When interstitial Cl in Ni in Fm-3m (ferromagnetic, under 1 bar each of HCl and H2, if no compound forms) is calculated with r²SCAN on rescaled RPBE geometries (remark: not checked against measurements; this functional tends to overestimate metals' moments), the log10 of the solubility in Cl atoms per host atom (100 °C) is -87.1, the log10 of the solubility in Cl atoms per host atom (400 °C) is -50.7 and the log10 of the solubility in Cl atoms per host atom (800 °C) is -33.7.
We ran RPBE on rescaled r²SCAN geometries on the Cl–vacancy complex in Ru in No. 194 (vacancies in equilibrium, under 1 bar of Cl2, if no compound forms) (remark: not checked against measurements) and found that its log10 of the solubility in Cl atoms per host atom (100 °C) is -56.4, its log10 of the solubility in Cl atoms per host atom (400 °C) is -33.1 and its log10 of the solubility in Cl atoms per host atom (800 °C) is -22.2.
When chlorine at an interstitial site in Cu in No. 225 (under 1 bar of Cl2, if no compound forms) is calculated with r²SCAN+rVV10 on rescaled r²SCAN geometries (remark: not checked against measurements; the small cell strains the interstitial, raising its energy), the log10 of the solubility in Cl atoms per host atom (100 °C) is -60.7, the log10 of the solubility in Cl atoms per host atom (400 °C) is -35.7 and the log10 of the solubility in Cl atoms per host atom (800 °C) is -24.1.
We ran PBEsol on rescaled r²SCAN geometries on the Cl–vacancy complex in Pt in No. 225 (vacancies in equilibrium, under 1 bar each of HCl and H2, if no compound forms) (remark: not checked against measurements; run without spin, though r2SCAN would give the crystal moments) and found that its log10 of the solubility in Cl atoms per host atom (100 °C) is -51.4, its log10 of the solubility in Cl atoms per host atom (400 °C) is -30.2 and its log10 of the solubility in Cl atoms per host atom (800 °C) is -20.2.
When interstitial Cl in TaN in P-62m (Cl takes a site of N and pushes that atom out, under 1 bar of Cl2, if no compound forms) is calculated with r2SCAN (remark: not checked against measurements; the small cell strains the interstitial, raising its energy), the log10 of the solubility in Cl atoms per host atom (100 °C) is -95.2, the log10 of the solubility in Cl atoms per host atom (400 °C) is -55.0 and the log10 of the solubility in Cl atoms per host atom (800 °C) is -36.2.
We ran r2SCAN on chlorine at an interstitial site in NiSi (nickel silicide) in No. 62 (Cl takes a site of Si and pushes that atom out, under 1 bar of Cl2, if no compound forms) (remark: not checked against measurements; the small cell strains the interstitial, raising its energy) and found that its log10 of the solubility in Cl atoms per host atom (100 °C) is -67.8, its log10 of the solubility in Cl atoms per host atom (400 °C) is -39.6 and its log10 of the solubility in Cl atoms per host atom (800 °C) is -26.4.
When chlorine at an interstitial site in intermetallic CoAl in No. 221 (under 1 bar of Cl2, if no compound forms) is calculated with PBEsol on rescaled r²SCAN geometries (remark: not checked against measurements; run without spin, though r2SCAN would give the crystal moments; the small cell strains the interstitial, raising its energy), the log10 of the solubility in Cl atoms per host atom (100 °C) is -95.6, the log10 of the solubility in Cl atoms per host atom (400 °C) is -54.9 and the log10 of the solubility in Cl atoms per host atom (800 °C) is -36.0.
When chlorine at an interstitial site in Rh in No. 225 (under 1 bar each of HCl and H2, if no compound forms) is calculated with r²SCAN+rVV10 on rescaled r²SCAN geometries (remark: not checked against measurements; the small cell strains the interstitial, raising its energy), the log10 of the solubility in Cl atoms per host atom (100 °C) is -89.8, the log10 of the solubility in Cl atoms per host atom (400 °C) is -52.2 and the log10 of the solubility in Cl atoms per host atom (800 °C) is -34.8.
When chlorine at an interstitial site in TaC (tantalum carbide) in No. 225 (Cl takes a site of C and pushes that atom out, under 1 bar of Cl2, if no compound forms) is calculated with r2SCAN (remark: not checked against measurements; the small cell strains the interstitial, raising its energy), the log10 of the solubility in Cl atoms per host atom (100 °C) is -114.0, the log10 of the solubility in Cl atoms per host atom (400 °C) is -65.0 and the log10 of the solubility in Cl atoms per host atom (800 °C) is -42.2.
When the Cl–vacancy complex in Ir in No. 225 (vacancies in equilibrium, under 1 bar each of HCl and H2, if no compound forms) is calculated with PBEsol on rescaled r²SCAN geometries (remark: not checked against measurements), the log10 of the solubility in Cl atoms per host atom (100 °C) is -72.2, the log10 of the solubility in Cl atoms per host atom (400 °C) is -41.8 and the log10 of the solubility in Cl atoms per host atom (800 °C) is -27.6.
When chlorine at an interstitial site in intermetallic RhAl in No. 221 (under 1 bar of Cl2, if no compound forms) is calculated with r²SCAN+rVV10 on rescaled r²SCAN geometries (remark: not checked against measurements; the small cell strains the interstitial, raising its energy), the log10 of the solubility in Cl atoms per host atom (100 °C) is -101.4, the log10 of the solubility in Cl atoms per host atom (400 °C) is -58.1 and the log10 of the solubility in Cl atoms per host atom (800 °C) is -37.9.
When chlorine at an interstitial site in Ta₂N (tantalum nitride) in No. 162 (Cl takes a site of N and pushes that atom out, under 1 bar of Cl2, if no compound forms) is calculated with PBEsol on rescaled r²SCAN geometries (remark: not checked against measurements; the lowest interstitial has a host atom off its site, which may take a high barrier to reach), the log10 of the solubility in Cl atoms per host atom (100 °C) is -72.2, the log10 of the solubility in Cl atoms per host atom (400 °C) is -42.4 and the log10 of the solubility in Cl atoms per host atom (800 °C) is -28.5.